Compound	Space group	Functional	Bulk modulus B_0 [GPa]
NbFe7Co24	Pm-3m	DFT-r2SCAN	203
InAlBi2	P-4m2	r2SCAN+rVV10	42
Ti5Si3C	No. 193	DFT-r2SCAN	161
TmPd6Si4	No. 187	DFT-r2SCAN	174
ordered Sr0.25Ca0.75Ag	No. 25	DFT-r2SCAN	36
ordered Hf0.5Zr2.5N2	No. 12	DFT-r2SCAN	192
LiSnN	P63mc	r2SCAN+rVV10	60
Ni2Te	No. 164	r2SCAN+rVV10	59
Ca3Ga3N5	No. 2	DFT (LDA)	115
Zr2N	No. 136	DFT-PBEsol	188
V2PtC	No. 194	DFT-r2SCAN	259
BaCo2(PO4)2	No. 147	r2SCAN+U	78
RuSi2	Cmce	DFT-r2SCAN	201
Rb8Li8Mg7TiO16	No. 1	DFT-r2SCAN	56
Sr2Mn2O5	Pbam	r2SCAN+U	121
BaPbOTe	No. 12	r2SCAN+rVV10	21
Cu2CdSiSe3S	No. 8	r2SCAN+rVV10	74
AcMg3Zn2	No. 191	DFT-r2SCAN	48
NaPO3NH3	P63	DFT-r2SCAN	44
CaAg	Cmcm	DFT-r2SCAN	38
Hg2Cd2ZnSe5	No. 119	r2SCAN+rVV10	55
LaFe4Al8	I4/mmm	DFT-r2SCAN	107
Mg2Hg2CdSe5	No. 119	r2SCAN+rVV10	52
Tb2Ni2Sn	No. 71	DFT-r2SCAN	97
FeZn	No. 123	DFT-r2SCAN	139
RuCuBe2	No. 123	DFT-r2SCAN	199
ScRhZn	No. 62	DFT-r2SCAN	126
LiZr3Te6	No. 164	DFT-r2SCAN	26
Tb3WO6(BO3)	No. 173	DFT-r2SCAN	141
Cu6ZrO8	No. 225	DFT-r2SCAN	150
YTaGe	No. 129	DFT-r2SCAN	112
Hf6N	No. 162	DFT-PBEsol	132